Computed values

SnGe3Si8 [P3m1], (0001) in-plane biaxial strain of +2.4% / GFN1-xTB (tight binding) / total energy per atom referenced to zero strain: 12.53 meV atom⁻¹ / mean biaxial stress (tension positive): 3.406 GPa
TaNb2N3 [Cm], -2.4% biaxial strain in the (001) plane / PBEsol / DOS near EF (about ±0.2 eV): 0.090 states/eV per atom / total energy per atom referenced to zero strain: 30.20 meV atom⁻¹ / mean biaxial stress (tension positive): -19.50 GPa
Ge2SiN4 [I-42d] / PBE / computed band gap: 2.4 eV
Ni / PBE / DOS near EF (about ±0.2 eV): 1.690 states/eV per atom / average vF: 2.850 10⁵ m/s / spin polarisation in the vicinity of the Fermi level: -79.81 % / Voigt–Reuss–Hill shear modulus: 97.31 GPa / Young's modulus (Voigt–Reuss–Hill average): 251.1 GPa / second-order elastic constant C11: 281.7 GPa; vs experiment: shear modulus = 75 GPa (fcc), Young's modulus = 210 GPa (298 K), C11 = 250 GPa (single crystal, 298 K, demagnetised)
intermetallic RuAl2 [I4/mmm] / MACE-MPA-0 (machine-learned potential) (remark: without LO-TO splitting) / maximum zone-center phonon frequency (no LO-TO splitting): 419 1/cm
mercury hafnium zirconium silicide Hg2HfZrSi2 [P-3m1] / PBEsol / DOS near EF (about ±0.2 eV): 0.735 states/eV per atom
GaAl2As3 [P3m1], -1.6% uniaxial strain along [1-100] / PBEsol / lattice parameter a: 3.971 Å / unit-cell edge length c: 9.854 Å / crystal density: 4.254 g/cm^3 / nearest-neighbor distance averaged over all atoms: 2.442 Å / shortest As–X distance (X in the first shell): 2.442 Å / longest As bond length in the first coordination shell: 2.462 Å
ordered Zr0.4Ti0.6N [R-3m], (0001) in-plane biaxial strain of +1% / PBE / DOS near EF (about ±0.2 eV): 0.410 states/eV per atom / total energy per atom referenced to zero strain: 2.799 meV atom⁻¹ / mean biaxial stress (tension positive): 4.380 GPa